First-principles data

| Formula | Method | Remark | Result |
|---|---|---|---|
| amorphous Hf<sub>0.54</sub>Zr<sub>0.35</sub>La<sub>0.11</sub>O<sub>1.945</sub> | r2SCAN with HSE06's shift | a learned potential made the glass | computed Tauc bandgap E<sub>g</sub> 5.31 eV; n (λ = 633 nm) 2.100 |
| amorphous Hf<sub>0.71</sub>Ta<sub>0.29</sub>O<sub>2.145</sub> | r2SCAN with HSE06's shift | a learned potential made the glass | computed Tauc bandgap E<sub>g</sub> 4.93 eV; n (λ = 633 nm) 2.113 |
| amorphous Ge<sub>0.26</sub>As<sub>0.38</sub>Se<sub>0.36</sub> | r2SCAN with HSE06's shift | a learned potential made the glass | n (λ = 1550 nm) 3.245 |
| amorphous Hf62Sr38 oxynitride with 20% N | r2SCAN with HSE06's shift | a learned potential made the glass | computed Tauc bandgap E<sub>g</sub> 3.97 eV; n (λ = 633 nm) 2.070 |
| amorphous Hf<sub>0.46</sub>Al<sub>0.44</sub>La<sub>0.05</sub>Si<sub>0.05</sub>O<sub>1.755</sub> | DFT (r2SCAN) | a learned potential made the glass | zero-frequency dielectric constant 14.0 |
| amorphous B59N41 at 3.486 g/cm³ | r2SCAN with HSE06's shift | a learned potential made the glass; this method failed a lab check: refractive index | n (λ = 633 nm) 2.631 |
| amorphous Zr73Y27 oxide | r2SCAN+rVV10 | a learned potential made the glass | density ρ 5.363 g/cm³; Young modulus 131 GPa; average cation coordination number 6.55; mean bond distance 2.181 angstrom; energy of formation from the elements -3.72 eV/atom |
| amorphous Sn42In27Si25Al6 oxide | r2SCAN+rVV10 | a learned potential made the glass | density ρ 5.488 g/cm³; Young modulus 104 GPa; average cation coordination number 5.26; mean bond distance 1.994 angstrom; energy of formation from the elements -2.13 eV/atom |
| amorphous La<sub>0.72</sub>Sr<sub>0.28</sub>O<sub>1.36</sub> | DFT (r2SCAN) | a learned potential made the glass | zero-frequency dielectric constant 20.6 |
| amorphous Zr<sub>0.33</sub>Si<sub>0.31</sub>Ti<sub>0.19</sub>Hf<sub>0.17</sub>O<sub>2</sub> | DFT (r2SCAN) | a learned potential made the glass | zero-frequency dielectric constant 14.8 |
| amorphous AlMgSiBO<sub>x</sub>N<sub>y</sub> (Al:Mg:Si:B = 43:23:18:16, O:N = 53:47) | r2SCAN+rVV10 | a learned potential made the glass | mean bond distance 1.829 angstrom; energy of formation from the elements -2.10 eV/atom |
| amorphous Si<sub>0.63</sub>Mg<sub>0.24</sub>B<sub>0.13</sub>O<sub>1.695</sub> | r2SCAN with HSE06's shift | a learned potential made the glass | computed Tauc bandgap E<sub>g</sub> 6.49 eV; n (λ = 633 nm) 1.507 |
| amorphous Ge<sub>0.4</sub>As<sub>0.21</sub>Te<sub>0.39</sub> | r2SCAN+rVV10 | a learned potential made the glass | density ρ 5.382 g/cm³; Young modulus 31.8 GPa; average coordination number Z 3.05; mean bond distance 2.614 angstrom; energy of formation from the elements 0.0778 eV/atom |
| amorphous Sc<sub>0.36</sub>Ta<sub>0.36</sub>Hf<sub>0.23</sub>Zr<sub>0.05</sub>O<sub>2</sub> | r2SCAN with HSE06's shift | a learned potential made the glass | computed Tauc bandgap E<sub>g</sub> 5.05 eV; n (λ = 633 nm) 2.113 |
| amorphous AlLaYHfO<sub>x</sub>N<sub>y</sub> (Al:La:Y:Hf = 54:25:13:8, O:N = 61:39) | DFT (r2SCAN) | a learned potential made the glass | zero-frequency dielectric constant 17.1 |
| amorphous Sn<sub>0.5</sub>Ge<sub>0.28</sub>Zn<sub>0.22</sub>O<sub>1.78</sub> | DFT (r2SCAN) | a learned potential made the glass | zero-frequency dielectric constant 12.4 |
| amorphous Si–N (61 at.% Si and 39 at.% N, mass density 2.563 g cm⁻³) | r2SCAN with HSE06's shift | a learned potential made the glass; this method failed a lab check: refractive index | n (λ = 633 nm) 3.028 |
| amorphous Ti<sub>0.44</sub>La<sub>0.22</sub>Si<sub>0.2</sub>Hf<sub>0.14</sub>O<sub>1.89</sub> | DFT (r2SCAN) | a learned potential made the glass | zero-frequency dielectric constant 17.9 |
| amorphous Hf<sub>0.3</sub>Si<sub>0.3</sub>Ta<sub>0.24</sub>Nb<sub>0.16</sub>O<sub>2.2</sub> | r2SCAN with HSE06's shift | a learned potential made the glass | computed Tauc bandgap E<sub>g</sub> 4.64 eV; n (λ = 633 nm) 1.931 |
| amorphous Si<sub>0.83</sub>Al<sub>0.17</sub>O<sub>1.915</sub> | a learned potential | - | density ρ 2.255 g/cm³; atomic density (N) 67.63 atoms/nm³; average cation coordination number 4.01 |
| amorphous Ge<sub>0.26</sub>Si<sub>0.23</sub>Te<sub>0.51</sub> | r2SCAN+rVV10 | a learned potential made the glass | density ρ 4.750 g/cm³; Young modulus 26.1 GPa; average coordination number Z 2.97; mean bond distance 2.582 angstrom; energy of formation from the elements 0.0627 eV/atom |
| amorphous Sn<sub>0.68</sub>In<sub>0.18</sub>W<sub>0.08</sub>Zn<sub>0.06</sub>O<sub>1.93</sub> | DFT (r2SCAN) | a learned potential made the glass | zero-frequency dielectric constant 15.5 |
| amorphous Ba<sub>0.34</sub>Ti<sub>0.07</sub>Te<sub>0.59</sub>O<sub>1.66</sub> | r2SCAN+rVV10 | a learned potential made the glass | density ρ 5.188 g/cm³; Young modulus 33.5 GPa; average cation coordination number 5.22; mean bond distance 2.372 angstrom; energy of formation from the elements -1.93 eV/atom |
| amorphous Co<sub>0.71</sub>Hf<sub>0.2</sub>Zr<sub>0.09</sub> | DFT (r2SCAN) | a learned potential made the glass | density ρ 10.32 g/cm³; average coordination number Z 12.3; mean bond distance 2.695 angstrom; energy of formation from the elements -0.0911 eV/atom |